| compound | symmetry | functional | volume [Å³ per atom] |
|---|---|---|---|
| orthorhombic Rb2PtAs2 | Cmcm | HSEsol | 30 |